Simulation summary

Q: What does GGA-PBEsol give for a single Cu adatom on Cu(100) under 1.5% biaxial compressive strain (remark: the same calculation in r2SCAN+rVV10 missed its lab check on metal adatoms)?
A: The E_ads (vs. isolated atom, negative = bound) is -3.350 eV.